Computed values

crystal & space group & functional & density of states within about 0.2 eV of the Fermi level [states/eV per atom] & mean Fermi velocity [10⁵ m/s] \\
\hline
Mo₂N & R3̄m, no. 166 & RPBE & 0.564 & 4.096 \\